Q: What does PET-OMat-S (machine-learned potential) give for the (11$\bar{2}$0) face of BaCu$_{2}$In (R$\bar{3}$m) (slab thickness = 9.0 Å)?
A: The surface energy is 0.65 J m⁻².

Task: estimate the r2SCAN meta-GGA result for Ni$_{6}$Cu$_{2}$SnPb$_{11}$ (Pm).
Answer: V/N 21.5 Å3/atom

Task: estimate the DFT (PBEsol) result for the (101) surface of TbTi2Ga4 (I4/mmm) (4.2 Å film).
Answer: theoretical band gap 0.00 eV

Task: estimate the r2SCAN meta-GGA result for a neutral F vacancy in LiCoSO4F (P-1) (32-atom cell, from the pure elements).
Answer: defect formation enthalpy ΔH$_{f}$ 5.62 eV

Task: estimate the DFT (PBEsol) result for the (001) face of Pt$_{2}$Pd$_{2}$Sn (C2/m) (slab thickness = 13.3 Å).
Answer: surface energy 2.06 J m⁻²

Q: What does r2SCAN meta-GGA give for the (010) face of Ca$_{2}$CoTeO$_{6}$ (P2$_{1}$/c) (slab thickness = 11.2 Å)?
A: The electron affinity (EA) is 4.65 eV.

Task: estimate the PET-OMat-S (machine-learned potential) result for lead on the tin site (PbSn) in CdGa$_{2}$SnAs$_{4}$ (I$\bar{4}$2m) (sublattice concentration 1/5).
Answer: substitution energy 0.63 eV

Task: estimate the MS1 result for Ru4Co5 (I4/mmm).
Answer: net spin moment 1.08 μB/atom